Calculated properties

ZnAl<sub>4</sub>As<sub>4</sub>S (R3m) by PBEsol → formation energy -0.5 eV/atom